Simulation summary

hexagonal Ca2SrI6 in No. 189 / r2SCAN / E_form: -1.91 eV per atom
Be4S3O in P-43m / PBEsol (remark: without LO-TO splitting) / ω_max(Γ): 703 cm⁻¹
orthorhombic ordered Ga1.5Al0.5P0.5As0.5Bi in No. 25 / WC (remark: doubtful: it includes the strain energy of another functional's geometry) / mixing enthalpy with respect to Pmm2 Ga3AlPAs3 and Pmm2 Ga3AlPBi3: 49.49 meV/atom
tetragonal Sc2ZrGaO in No. 123 / HSE06 (remark: doubtful: it includes the strain energy of another functional's geometry) / E_form: -1.45 eV per atom
tetragonal BeZn3Te4 in No. 115, +2.4% (100) biaxial strain / r2SCAN / static k value: 10.4
monoclinic MoFe5 in No. 12 / r2SCAN (remark: doubtful) / DOS near E_F (about ±0.2 eV): 0.580 states/eV per atom / spin polarisation near the Fermi level: 10.42 % / maximum spin magnetic moment on a single atom: 2.718 Bohr magnetons
cristobalite-type PNO in No. 24, +1% (010) biaxial strain / HSE06 / mean atomic volume: 12.9 A^3/atom
orthorhombic TiSnSe4 in No. 17 / PBEsol / CBM effective mass: 0.38 mₑ
cubic CoNi in No. 221 / r2SCAN / E_form: 0.12 eV per atom
monoclinic Al4N3P in No. 8 / r2SCAN / lattice parameter along the a axis: 12.06 Å / lattice parameter b: 3.290 Å / cell parameter along the c axis: 5.700 Å / density: 2.990 g cm⁻³ / average nearest-neighbor distance: 1.956 Å / β (conventional cell): 117.3 °
tetragonal Fr5HBr4 in No. 87 / r²SCAN+D4 / mean atomic volume: 48.4 A^3/atom
tetragonal ordered Hf0.5Zr0.5SiO4 in No. 82, -1.2% (001) biaxial strain / HSEsol / theoretical lowest direct bandgap: 6.344 eV
orthorhombic WRuIrCo in No. 47 / WC / DOS near E_F (about ±0.2 eV): 0.521 states/eV per atom / average v_F: 4.746 10⁵ m/s
trigonal Ag2ZrP2 in No. 164 / HSE06 / E_form: -0.51 eV per atom
NiS2 in Pa-3, on the lattice of AgS2 / HSEsol / theoretical band gap E_g: 1.36 eV; vs experiment: unstrained NiS2 (vaesite, Pa-3): band gap 0.3 eV (300 K, approximate value)
monoclinic SrGeAs2O8 in No. 12 / LDA / mean atomic volume: 12.7 A^3/atom
rhombohedral KAsF6 in No. 148 / HSE06@PBE / theoretical band gap E_g: 7.71 eV
tetragonal SrAl2Te4 in No. 97 / PBEsol / mean atomic volume: 31.9 A^3/atom
monoclinic ordered TiTe0.75Se0.25 in No. 5 / PBEsol (remark: without LO-TO splitting) / ω_max(Γ): 286 cm⁻¹
monoclinic MgAl2GeN4 in No. 6 / r2SCAN / mean atomic volume: 11.0 A^3/atom
hexagonal HfTaCSb in No. 186 / PBEsol (remark: without LO-TO splitting) / ω_max(Γ): 607 cm⁻¹
monoclinic Hf2ZrIr6Pt3 in No. 12, +0.75% (001) biaxial strain / HSE06 / theoretical band gap E_g: 0.00 eV
CdSnAsSb in R3m, +1.5% uniaxial strain along [0001] / r2SCAN / lowest Γ-point phonon frequency excluding acoustic modes (imaginary reported as negative): 39.17 cm⁻¹
cubic NaCaBi in No. 216 / PET-OMat-S+D3(BJ) (machine-learned potential) / lowest Γ-point phonon frequency excluding acoustic modes (imaginary reported as negative): 142.2 cm⁻¹